DFT results

Q: What does MACE-MPA-0 (machine-learned potential) give for AgAl₉CuIr (space group P4mm, No. 99)?
A: The elastic constant C44 is 10.02 GPa, the Poisson's ratio from the Hill-averaged bulk and shear moduli is 0.421, the polycrystalline longitudinal sound velocity is 4.799 km s⁻¹, the polycrystalline shear wave velocity is 1.772 km s⁻¹ and the θ_D from the mean sound velocity is 241.6 K.